DFT results

- near-interfacial V_O defect with one F atom added, a-Al2O3 on a-SiO2, 1.7 Å into the a-SiO2 from interface 1: HISS (remark: one site in one model; includes a wider rearrangement of the stack; the same calculation in HSE06 missed its lab check) transition level above valence band of amorphous Al2O3 (+1/-1) 5.45 eV